{"compound": "cubic Pd", "space_group": "No. 225", "system": "(111)-oriented surface, 9.0 Å film", "method": "DFT-PBEsol", "electronic DOS in a window of about ±0.2 eV centered on the Fermi energy [states/eV per atom]": 2.215}
{"compound": "orthorhombic MgAl2S4", "space_group": "No. 62", "system": "neutral Mg monovacancy, 28-atom cell, from the pure elements", "method": "PBEsol+D3(BJ)", "remark": "doubtful: it includes the strain energy of another functional's geometry", "E_form [eV]": 6.1}